HSEsol run on monoclinic tungsten molybdenum oxide WMoO₄ [P2₁, monoclinic] finished: net spin moment = 0.00 μB per atom
r²SCAN run on triclinic Hf-Ni compound Hf₃Ni₇ [P1̄, triclinic] finished: net spin moment = 0.00 μB per atom
r²SCAN run on CuPN2 [I-42d] finished: net spin moment = 0.00 μB per atom
r2SCAN+rVV10 run on monoclinic CaSb₂F₈ [C2, monoclinic] finished: net spin moment = 0.00 μB per atom
r²SCAN run on orthorhombic zinc indium aluminum oxide ZnInAlO₄ [Cmcm, orthorhombic] finished: net spin moment = 0.00 μB per atom
r²SCAN run on orthorhombic strontium indium nitride Sr₂InN [Cmcm, orthorhombic] finished: net spin moment = 0.00 μB per atom
r²SCAN run on orthorhombic Ti-Fe compound TiFe₅ [Cmmm, orthorhombic] finished: net spin moment = 1.74 μB per atom
r²SCAN run on monoclinic yttrium hafnium nitride Y₃HfN₄ [C2/m, monoclinic] finished: net spin moment = 0.00 μB per atom
r2SCAN+rVV10 run on cubic cesium lithium antimonide CsLi₂Sb [Fm3̄m, cubic] finished: net spin moment = 0.00 μB per atom
r²SCAN run on hexagonal lithium cadmium antimonide LiCdSb [P6₃/mmc, hexagonal] finished: net spin moment = 0.00 μB per atom
r²SCAN run on tetragonal Ta-Mn compound Ta₅Mn₃ [P4/mmm, tetragonal] finished: net spin moment = 0.00 μB per atom
r²SCAN run on monoclinic Co₃GeSe₅ [P2/m, monoclinic] finished: net spin moment = 0.12 μB per atom
r²SCAN run on cubic Fe-Co compound Fe₅Co₂₄ [I4̄3m, cubic] finished: net spin moment = 2.00 μB per atom
r2SCAN+U run on orthorhombic manganese iron oxide MnFe₃O₅ [Cmcm, orthorhombic] (remark: the magnetic order is undecided) finished: net spin moment = 0.00 μB per atom
r²SCAN run on tetragonal ruthenium tantalum oxide RuTaO₄ [I4₁md, tetragonal] (remark: the magnetic order is undecided) finished: net spin moment = 0.17 μB per atom
r²SCAN run on Ca2BiO2(AsO4) [Cmc21] finished: net spin moment = 0.00 μB per atom
r²SCAN run on G-phase Ta6Fe16Si7 [Fm-3m] finished: net spin moment = 0.00 μB per atom
r2SCAN+U run on orthorhombic manganese vanadium oxide Mn₂V₃O₈ [Pca2₁, orthorhombic] finished: net spin moment = 1.00 μB per atom
r²SCAN run on monoclinic Mn-Cu compound MnCu₅ [C2/m, monoclinic] finished: net spin moment = 0.69 μB per atom
GGA-PBEsol run on orthorhombic Ti-In-Bi compound Ti₆InBi [Amm2, orthorhombic] finished: net spin moment = 0.00 μB per atom
r²SCAN run on calcium ferrite-type NaMn₂O₄ finished: net spin moment = 0.00 μB per atom
r2SCAN+U run on Li3Cu(CO3)(PO4) [P21/m] finished: net spin moment = 0.00 μB per atom
r²SCAN run on cubic LiCa₄B₃N₆ [Im3̄m, cubic] finished: net spin moment = 0.00 μB per atom
r²SCAN run on triclinic lithium niobium oxide Li₇Nb₁₂O₂₄ [P1̄, triclinic] (remark: the magnetic order is undecided) finished: net spin moment = 0.05 μB per atom